aqueous cleavage of the Si-H bond of SiH(NH2)2-H (a cluster model of hydrogen-rich nitride or polysilazane) by HF, microsolvated by 3 extra waters, 1 mol/L etchant, associative route | ωB97M-V/C-PCM//B3LYP-D4 (remark: this method missed its lab check) | product-complex free energy at 25 °C, referenced to the free reactants -155.7 kJ mol⁻¹